Simulation summary

α-quartz SiO2 in P3221, (0001) surface, 10.9 Å film by DFT-PBEsol => ionization potential 8.36 eV; vs experiment: SiO2 (amorphous): ionisation energy = 9.4 eV
wurtzite CuCl in P63mc, (11-20) surface, 5.7 Å film by DFT-PBE => surface energy -0.08 J/m^2
orthorhombic platinum silicide(001) surface, 8.9 Å film by DFT-PBE => work function 4.79 eV; vs experiment: PtSi (Pnma): work function = 5.4 eV (approximate mid-value of reported values)
AlIn2GaAs2Sb2 in Pmm2 by DFT-PBEsol => V/N 28.5 Å3/atom